First-principles data

At the r2SCAN+rVV10 level, a free-standing (111) film of 6 cation layers cut from cubic (fluorite, Fm-3m) CeO2 (1×2 cell, bare, doped with 2 La for Ce and 1 O vacancy per 102 Å² cell, dopants in the outermost cation layer) (remark: not checked against measurements) shows an average effective coordination number of La of 6.85, an average La bond length of 2.470 angstrom, an average Bader charge of La of 2.17 e, a shortest interatomic distance d(La–La) of 7.65 angstrom, a d_min(La–V_O) of 4.51 angstrom and a bond-vector change averaged over bonds far from the dopants of 0.00 angstrom.